DFT results

cubic PbF₂
functional: PW91
computed min. direct gap: 4.543 eV
expt.: band gap 5.0 eV (CaF2 type, approximate)

InAl5P6 (space group Cm)
functional: HSE06@PBE
computed min. direct gap: 2.315 eV